a free-standing (0001) film of 4 cation layers cut from layered hexagonal (P63/mmc) ZnO, indexed on a 3.4 × 3.4 × 4.4 Å cell, bare by r2SCAN+rVV10 (remark: not checked against measurements; the k-mesh can miss a band edge) => χ (bulk CBM, two-surface average) 4.29 eV
Si, substitutional sulfur paired with a nickel interstitial defect (S_{Si}–Ni_{i}), net spin 0 μB at charge +2 and 1 μB at charge +1 by HSE06 + one-dimensional multiphonon theory (remark: other routes probably dominate; such values missed their lab check badly, and real capture can be far faster) => hole capture cross section by direct multiphonon emission at 300 K for the defect in charge state +1 5.1e-19 cm², hole capture cross section by direct multiphonon emission at 150 K for the defect in charge state +1 6.8e-21 cm², hole capture cross section by direct multiphonon emission at 450 K for the defect in charge state +1 4.5e-18 cm², direct multiphonon rate coefficient for hole capture at T = 300 K into the defect with initial charge q = +1 8e-12 cm³/s, apparent activation energy E_σ for hole capture at charge +1, from the cross-section near 300 K 0.15 eV
molybdenum adatom on freestanding polycrystalline-type graphene with a 21.8° tilt grain boundary of pentagon-heptagon (5-7) dislocations by RPBE on r2SCAN+rVV10 geometries (remark: not checked against measurements; assumes that the spin changes freely) => barrier to cross the sheet from its landing position 3.66 eV
3C-SiC [F-43m], interstitial N, 3C polytype, charge +2, spin 1/2, about C2v symmetry, nucleus: N with 1 C at 1.26 Å and 2 Si at 1.85 Å, part of the defect and with the most spin by HSE06 hybrid DFT => net p-electron spin within the atom's projector augmented-wave sphere 0.355 electrons
aqueous Si–N bond cleavage in Si(NHSiH3)2F-NHSiH3 (Si3N4 cluster model) by H2O with the assistance of NH3, 3 further explicit waters, etchant at 1 mol/L, associative path by r2SCAN-D4/SMD//B3LYP-D4 (remark: this method missed its lab check) => Gibbs free energy of association of the separated reactants into the reactant complex at 25 °C 24.2 kJ/mol, G(TS1) − G(separated reactants) for Si–O bond formation with H transfer at 25 °C 44.7 kJ/mol, ΔG(INT1, adduct) at 25 °C relative to separated reactants 10.5 kJ/mol, relative free energy of the second transition structure (H transfer) at 25 °C, with the sum of the isolated reactants set to zero 22.6 kJ/mol, ΔG of the second intermediate vs. separated reactants (adduct, 25 °C) 9.2 kJ/mol, relative Gibbs energy of TS3 (Si-N scission, 25 °C, separated reactants = 0) 7.9 kJ/mol
CHCHCCHCHC* + O* → CCHCHCCHC* + OH* on Ru(10-11) by rev-vdW-DF2 (remark: this method missed its lab check) => E_act vs. separately adsorbed reactants 1.51 eV
amorphous InZnO_x (In/Zn = 1/3), O atom (of a hydroxyl; neighbours Zn at 1.97 Å (which has 5 O), In at 2.10 Å (6 O); H at 1.011 Å; 1.01 Å from the defect) at interstitial H (charge +1; as a hydroxyl; nearest metals Zn at 2.3 Å, In at 2.5 Å, Zn at 2.7 Å, Zn at 2.7 Å and Zn at 2.8 Å), 1 eV broadening, energy scale calibrated to ZnO's measured peak by r2SCAN with half a core hole (remark: such values missed their lab check; a learned potential made the glass; includes a lasting rearrangement of the glass) => O K-edge absorption threshold (taken at a cross-section of 0.25 Mb) 532.84 eV, spectral centroid E_c of the oxygen K-edge absorption in the range 528 to 548 eV 540.12 eV, E_peak (O K-edge XAS, peak 1 of 2) 537.1 eV, photon energy of O K-edge absorption peak 2 of 2 540.7 eV
GaN, vacancy on the gallium sublattice paired with a hydrogen interstitial defect (V_{Ga}–H_{i}), charge -1, spin 1/2, about C1 symmetry, nucleus: N with 4 Ga at 1.95 to 1.96 Å, 2.98 Å from the atom with the most spin, the higher in isotropic coupling's size of 2 such by r2SCAN on HSE06 geometries => ¹⁴N NQCC 0.09 MHz, Voronoi spin population of the atom 0.043 electrons
ion-pair production in the gas phase (e + SiHCl → SiH⁺ + Cl⁻ + e) by r2SCAN-D4//ωB97X-D3(BJ) (remark: not checked against measurements) => thermodynamic energy threshold E_thr at 0 K 9.04 eV
initially bare GaAs(110), after adsorbing 5.9 Cl per nm², 1.35 nm² cell by rev-vdW-DF2//r2SCAN+rVV10 (remark: a rebuilt layer, which a real surface needn't reach; r2SCAN+rVV10 missed its lab check on level shifts) => vacuum-level shift ΔE_vac from the unmodified surface, with the slab-interior potential as reference 1.32 eV
the gas-phase dissociative ionization e⁻ + Mo(EtCp)2 → Mo(EtCp)⁺ (rearranged) + EtCp + 2 e⁻ by ωB97M-V//ωB97X-D3(BJ) (remark: not checked against measurements) => thermodynamic energy threshold E_thr at 0 K 11.04 eV
gas-phase DEA reaction RuO2F2 + e⁻ → RuO2F + F⁻ by CCSD(T)//ωB97X-D3(BJ) (remark: not checked against measurements; some of this molecule's thresholds have a large triples correction) => thermodynamic energy threshold E_thr at 0 K -0.28 eV
aqueous Ge–Ge hydrolysis of the germanium model cluster Ge(GeH3)F2–GeH3, 3 further explicit waters, in pure water, direct path with no adduct by ωB97M-V/C-PCM//B3LYP-D4 (remark: this method missed its lab check; in ωB97M-V/SMD it lies below a neighboring minimum, so is no barrier from that side) => relative free energy of the second transition structure (H transfer) at 25 °C, with the sum of the isolated reactants set to zero 142.4 kJ/mol
N vacancy near the Si3N4/GaN interface, polar faces of GaN, 1.5 Å into the amorphous Si3N4 from interface 1, the Ga face, (0001), of GaN against Si3N4, at a site bonded to 1 Ga + 2 Si by HSE06 hybrid DFT (remark: one site in one model; the defect moves or rebonds away from this site; this method missed its lab check) => defect effective U parameter centered on charge state 0 -0.54 eV
monoclinic ZrO2, substitutional chlorine impurity at the oxygen site (ClO), charge 0, spin 1/2, on the O site with 3 Zr at a mean 2.09 Å, about C1 symmetry, nucleus: Zr with 7 O at 2.06 to 2.30 Å, 5.58 Å from the atom with the most spin by DD-PBE0 on HSE06 geometries (remark: not checked against measurements) => e²qQ/h (⁹¹Zr) -25.7 MHz
silanol-terminated SiO2 (α-cristobalite, (101) face) with 4.9 single ≡Si–OH sites per nm², Hf atom (in Cl3H2HfO3Sn; bonded to 2 O and 3 Cl) of the adsorbed product of the step Sn-O-H* + HfCl4 → Sn-O-HfCl3* + HCl (earlier: SnCl4 binds at O-H and loses Cl as HCl, then H2O replaces the grafted group's Cl with OH, releasing HCl (three times)), coverage 0.61 per nm² by r2SCAN+rVV10 (remark: the product may have lower forms) => shortest Hf–O bond length 1.97 Å, longest Hf-O bond distance 2.19 Å, shortest Hf–Cl bond length 2.32 Å, longest Hf-Cl bond distance 2.39 Å, vertical position with respect to the top non-H surface atom prior to adsorption 2.5 Å
an extra H atom in amorphous Ti35Si22N43, in one cell, at the highest saddle of the easiest endless path, with nearby atoms N 1.41, Ti 1.82, Ti 2.19 Å away by r2SCAN meta-GGA (remark: a learned potential made the glass) => q_Bader(H) -0.11 e, approximate partial atomic volume of hydrogen 0.9 Å3, change in the cell's magnetic moment on adding H 0.22 μB, max. host atom displacement (Ti moves most) 0.14 Å
gas-phase negative ion formation via e⁻ + SiH2(CO) → SiH(CO)⁻ + H by r2SCAN-D4//ωB97X-D3(BJ) (remark: not checked against measurements) => thermodynamic energy threshold E_thr at 0 K 1.33 eV
amorphous TiO2 with 4.1 OH/nm², tricarbonyl(trimethylenemethane)ruthenium adsorbed on a full inhibitor layer of trimethoxy(propyl)silane (bound by Si(nPr)(OMe)3 + H* → SiC5H13O2* + CH4O; 2.0 per nm²), less one molecule per cell,, 1.46 nm² cell by r2SCAN+rVV10 (remark: one patch of a glass that a learned potential made) => shortest O–Ti distance between the molecule and the surface (O in the molecule, Ti in the surface) 3.49 Å, Ru height of the precursor above the pristine layer's top heavy atom 0.1 Å, net Bader charge of the adsorbed molecule -0.02 e
Pb2ZrTiO6 [R3m, rhombohedral], substitutional hafnium impurity at the zirconium site (HfZr) by HSE06 hybrid DFT (remark: this charge state isn't settled) => d_min(Hf–O), q = +4 1.96 Å, Hf off-site displacement, q = +4 0.37 Å, d_min(Hf–O), q = 0 2.01 Å, Hf off-site displacement, q = 0 0.02 Å
an isolated pair of neutral Li and O atoms, lowest electronic state found, relative to the separate atoms by scalar-relativistic LDA (remark: not checked against measurements) => interatomic potential at 1.2 Å -2.165 eV, interatomic potential at 1.3 Å -3.238 eV
hcp Mg [P63/mmc] by r2SCAN + Boltzmann transport => a-axis phonon-limited resistivity at 673 K 10.2 micro-ohm cm, electron-phonon resistivity at 673 K along [001] 8.61 micro-ohm cm, orientationally averaged phonon-limited resistivity at 673 K 9.63 micro-ohm cm
A-type La2O3, substitutional carbon impurity at the oxygen site (CO), charge -1, spin 1/2, on the O site with 6 La at a mean 2.73 Å, about D3d symmetry by HSE06 hybrid DFT => sum of C atomic spin populations 0.80 electrons, sum of La atomic spin populations 0.12 electrons, sum of O atomic spin populations 0.08 electrons
aqueous-phase process H3PO4 + Si(OH)(OSiH3)(NHSiH3)2 → SiH3(NH2) + Si(OH)(OSiH3)(NHSiH3)(OP(O)(OH)2), undissociated molecules at 1 mol/L in pure water, no explicit solvent by r2SCAN-D4/SMD//B3LYP-D4 (remark: checked against only a few measurements) => free-energy change ΔG from reactants to products at 25 °C -32.7 kJ/mol